First-principles data

Task: estimate the Boltzmann equation in PET-OMat, on a structure that the potential relaxed and DFT didn't result for FeGeO4H [Pm] (temperature: 300, grain: 20).
Answer: κl,avg (grain size 20 nm, 300 K, MLIP-BTE) 6.42 W/m·K

Task: estimate the TASK result for Ba1 Cd1 S4 Si1 [Ama2].
Answer: theoretical Eg,dir^TASK − Eg,fund^TASK 0.03 eV

Q: What does DD-r2SCANH with spin-orbit coupling give for As1 S2 W1 [P3]?
A: The DD-r²SCANH Eg(min. direct) − Eg(fundamental) is 0.63 eV.

Task: estimate the r2SCAN result for As2 Ir2 Sr1 [P4/nmm].
Answer: volume 19 Å³ per atom

Task: estimate the r2SCAN result for a Ge4 Te5 Zn1(01-14) slab [P3m1].
Answer: surface energy per unit area 0.3 J m-2

Task: estimate the r2SCAN result for O2 Ti1 [C2/m] (temperature: 300).
Answer: max. principal κL (300 K, BTE, r2SCAN) 9.93 W/m·K, isotropic average of the lattice thermal conductivity tensor at 300 K without isotopic disorder (phonon Boltzmann equation, r2SCAN meta-GGA) 7.08 W/m·K, relative weight of four-phonon processes in the scattering of heat-conducting phonons at 300 K (r2SCAN Boltzmann transport) 7.6 %, κ-weighted median phonon MFP (r2SCAN, BTE, 300 K) 50.6 nm, lattice thermal conductivity along the a axis at 300 K from the Boltzmann transport equation with r2SCAN 3.71 W/m·K and r2SCAN lattice thermal conductivity κL in the b direction at 300 K from the phonon Boltzmann equation 9.93 W/m·K
In experiments on O2 Ti1 (tetragonal), the thermal conductivity is 8.4 W/(m K) (single crystal, in the basal plane, 298 K).

Task: estimate the HSE06 result for Bi6 Br4 O6 Te1 [R-3m].
Answer: net magnetic moment μ 0.0 Bohr magnetons per atom

Q: What does r2SCAN give for Al3 Cr1 O6 [R3]?
A: The mass per unit volume is 4.32 g/cm^3, the energy relative to the most stable decomposition products is 21 meV per atom and the E_coh per atom is 6.20 eV atom⁻¹.

Q: What does r2SCAN give for Ge2 Si1 [Cmcm]?
A: The volume is 23 Å³ per atom.

Task: estimate the HSE06 result for Ge1 Hg1 Rb2 Te6 Zn2 [P2_1].
Answer: theoretical min. direct gap 0.89 eV

Task: estimate the HSE06 with independent particles result for LaBiMgSiO6 [P21] (wavelength: 589).
Answer: linear absorption coefficient at a wavelength of 589 nm from HSE06 hybrid-functional bands 0 per μm, ion-clamped IPA dielectric constant computed on HSE06 bands 4.39 and Vd (HSE06 bands) 34.6

Q: What does r2SCAN+rVV10 give for Ag4 Cu1 I5 [P4/n]?
A: The net magnetic moment μ is 0.0 Bohr magnetons per atom.

Q: What does r2SCAN+rVV10 give for the (100) surface of β-NaVO3 [Pnma]?
A: The ionization potential (IP) is 6.8 eV.

Task: estimate the the Wannier-Mott model (on r2SCAN's masses and permittivity) result for Ca1 Hg1 O6 Ti2 [P4_2/nmc] (remark: by the Wannier-Mott model).
Answer: theoretical binding energy of the exciton associated with the optical gap 0.13 eV

Q: What does HSE06 give for Nd2 O6 S1 [C2/c] (remark: 4f levels left out)?
A: The theoretical energy gap is 6.8 eV.

Q: What does HSE06 give for InPF6 [Pa-3]?
A: The theoretical min. direct gap is 6.05 eV and the theoretical band-gap energy (incl. SOC) is 6.02 eV.

Q: What does AMSET without the carriers' screening of phonons (r2SCAN's bands fitted to HSE06's, with spin-orbit coupling) give for CuPdSe2Cl [Pnma] (temperature: 600, bands: hse06, carriers: electrons, doping: 19)?
A: The Seebeck coefficient calculated with AMSET at 600 K and an electron concentration of 10¹⁹ cm⁻³ is -464 uV/K, the AMSET-calculated power factor (PF) at 600 K, maximised over electron concentration is 17.3 μW/(cm K²), the maximum n-type power factor along the best axis at 600 K (AMSET) is 27.2 μW/(cm K²), the best-to-worst-axis S²σ ratio at 600 K from AMSET, at the electron concentration that maximizes the best-axis S²σ is 2.7 and the ZT at optimal n-type doping (T = 600 K, assumed κL) is 0.78.

Task: estimate the r2SCAN result for PdSn [Pnma].
Answer: net magnetic moment μ 0.0 Bohr magnetons per atom

Q: What does Boltzmann equation in PET-MAD, on a structure that the potential relaxed and DFT didn't give for O6 Sr3 Te1 [I4_1/a] (temperature: 300)?
A: The average lattice thermal conductivity at 300 K from the Boltzmann transport equation with a machine-learned potential is 0.72 W/m·K, the phonon thermal conductivity in the direction of highest conductivity at 300 K from Boltzmann transport calculations with an ML potential is 0.80 W/m·K, the phonon thermal conductivity κph in the direction where it is lowest, from the Boltzmann equation with an ML potential at 300 K is 0.59 W/m·K, the ratio of maximum to minimum directional lattice thermal conductivity at 300 K from the Boltzmann transport equation with a machine learning interatomic potential is 1.36, the orientation-averaged phonon thermal conductivity at 300 K excluding phonon-isotope scattering (BTE with MLIP force constants) is 0.72 W/m·K and the average phonon linewidth-to-frequency ratio at 300 K from the Boltzmann transport equation with a machine-learned interatomic potential is 6.52 %.

Task: estimate the HSE06 result for Na2 S4 Sn1 Zn1 [Pc].
Answer: theoretical energy gap 3.2 eV
When Na2 S4 Sn1 Zn1 (tetragonal, I-4) is measured, the band gap is 3.1 eV.

Task: estimate the r2SCAN result for Gd1 O4 V1 [I4_1/amd].
Answer: theoretical energy gap 3.4 eV

Q: What does HSE06, with r2SCAN's spin-orbit correction give for Zn4Se3S [P-43m] (wavelength: 405, thickness: 500, diameter: 20, bias: 1.2, gap: HSE06, bands: semilocal)?
A: The theoretical band gap energy Eg of the photodiode material is 2.54 eV.

Q: What does r2SCAN+rVV10 give for Be1 Te1 [P6_3mc]?
A: The mass per unit volume is 5.07 g/cm^3, the energy relative to the most stable decomposition products is -460 meV per atom and the E_coh per atom is 3.65 eV atom⁻¹.
In experiments on Be1 Te1 (F-43m), the cohesive energy is 661 kJ/mol (heats of formation). In experiments on Be1 Te1 (zincblende, F-43m), the density is 5.09 g/cm³ (calculated density).

Q: What does HSE06 give for O10 Po2 Ti3 [P-1]?
A: The ΔHf is -2.2 eV atom⁻¹.